Crystal; System; Functional; Remark; Result
AlH(CH3)2I* → AlH(CH3)2* + I* on Al/Cu-terminated η2-CuAl(001) (axes b < c < a); -; r2SCAN+rVV10//rev-vdW-DF2; the same calculation in rev-vdW-DF2 missed its lab check; E_TS − E_IS, with the adsorbed reactant as initial state 0.36 eV
CH3CC* → CH2CC* + H* on Co/Si-terminated CoSi2(110); -; r2SCAN+rVV10//rev-vdW-DF2; the same calculation in rev-vdW-DF2 missed its lab check; E_TS − E_IS, with the adsorbed reactant as initial state 1.26 eV
Rh(CH2CHCH2)(CO)2(ads) → Rh(CH2CHCH)(CO)2(ads) + H(ads) on Rh(111) at a NH precoverage of 6.0 nm⁻²; in-plane cell area 1.01 nm²; RPBE//rev-vdW-DF2; the layer rearranges into a higher form than its reference, and a lower one may exist; "E_TS − E_IS, with the adsorbed reactant as initial state 1.20 eV; transition-state energy referenced to the vapour-phase reactant 0.75 eV; transition-state energy relative to that on the clean surface, both referenced to the gas phase 1.17 eV"
reaction Al(CH3)3* → Al(CH3)2* + CH3* on Al/Co-terminated CoAl(110) precovered with 6.6 CH3 per nm²; in-plane cell area 0.91 nm²; r2SCAN+rVV10//rev-vdW-DF2; "the same calculation in rev-vdW-DF2 missed its lab check on clean surfaces' barriers; the layer rearranges into a higher form than its reference, and a lower one may exist; only an estimate, as no saddle converged; the slab's lower magnetic state isn't used; DFT didn't follow the whole path"; "E_TS − E_IS, with the adsorbed reactant as initial state 1.45 eV; transition-state energy referenced to the vapour-phase reactant 0.89 eV"
splitting of C2H2* into 2 CH* on the silicon-terminated (210) plane of HfSi (b the shortest axis, a the longest); -; optB88-vdW//rev-vdW-DF2; the same calculation in rev-vdW-DF2 missed its lab check; "E_TS − E_IS, with the adsorbed reactant as initial state 1.24 eV; transition-state energy referenced to the vapour-phase reactant -1.05 eV"
reaction Ni(Cp)* → Ni(cyclo[CCHCHCHCH])* + H* on Si-terminated NiSi2(111) precovered with 15.6 Ni per nm²; in-plane cell area 1.15 nm²; r2SCAN+rVV10//rev-vdW-DF2; the same calculation in rev-vdW-DF2 missed its lab check on clean surfaces' barriers; "E_TS − E_IS, with the adsorbed reactant as initial state 0.91 eV; reverse barrier referenced to the products adsorbed separately 0.16 eV"
reaction TaF5* → TaF4* + F* on Si-terminated TaSi2(10-12) precovered with 15.7 F per nm²; in-plane cell area 1.53 nm²; optB88-vdW//rev-vdW-DF2; "the same calculation in rev-vdW-DF2 missed its lab check on clean surfaces' barriers; the surface itself rearranges; the layer rearranges into a lower form than its reference; an adsorbed state may be short-lived; it may split as it lands; the layer has a lower arrangement that the search missed; counts from the reactant's rearranged layer; the search may have missed a lower arrangement of the layer; may include a further rebuilding of the surface"; E_TS − E_IS, with the adsorbed reactant as initial state 0.56 eV
the reaction Ta(NH)I3* → TaNI3* + H* on N-terminated ε-TaN(10-11); -; r2SCAN+rVV10//rev-vdW-DF2; "the same calculation in rev-vdW-DF2 missed its lab check; a pose with a barely broken bond is lower; further bonds break past the saddle"; E_TS − E_IS, with the adsorbed reactant as initial state 1.14 eV
the reaction Mo((CH3)3CN)2(N(CH3)2)2* → Mo((CH3)3CN)2(CH3NCH2)(N(CH3)2)* + H* on Mo/Si-terminated tetragonal MoSi2(110); -; RPBE//rev-vdW-DF2; the reactant is unbound in this method, so this means little; E_TS − E_IS, with the adsorbed reactant as initial state 0.38 eV
the reaction SiH2Cl2* → SiH2Cl* + Cl* on Si-terminated IrSi(011) (axes b < a < c) precovered with 2.5 CH2CHCH2 per nm²; 1.57 nm² cell; optB88-vdW//rev-vdW-DF2; "the same calculation in rev-vdW-DF2 missed its lab check on clean surfaces' barriers; DFT didn't follow the whole path"; "E_TS − E_IS, with the adsorbed reactant as initial state 0.53 eV; reverse barrier referenced to the products adsorbed separately 2.06 eV; transition-state energy referenced to the vapour-phase reactant 0.04 eV"
HI* dissociation step to H* + I* on NiAl(110), Al/Ni termination, 7.5 I per nm² precoverage; in-plane cell area 0.94 nm²; optB88-vdW//rev-vdW-DF2; "the same calculation in rev-vdW-DF2 missed its lab check on clean surfaces' barriers; the barrier may be too high, as the path starts above the reactants' lowest state; the layer rearranges into a higher form than its reference, and a lower one may exist"; "E_TS − E_IS, with the adsorbed reactant as initial state 0.60 eV; transition-state energy referenced to the vapour-phase reactant 0.24 eV"
SiH4* → SiH3* + H* on Ni/Si-terminated NiSi(111) with 0.6 iPr-dad per nm²; 1.54 nm² cell, iPr-dad: 1,4-diisopropyl-1,4-diazabutadiene; optB88-vdW//rev-vdW-DF2; the same calculation in rev-vdW-DF2 missed its lab check on clean surfaces' barriers; "E_TS − E_IS, with the adsorbed reactant as initial state 0.34 eV; reverse barrier referenced to the products adsorbed separately 1.56 eV; transition-state energy referenced to the vapour-phase reactant 0.00 eV"